DFT results

r²SCAN run on IrAl (#221), palladium diffusion by exchange with a vacancy, substitutional on the Ir site, paired with V_Ir (remark: this method missed its lab check; the ideal crystal is unstable in this method; an upper bound) finished: extrinsic diffusion activation energy (fixed vacancy concentration) = 4.94 eV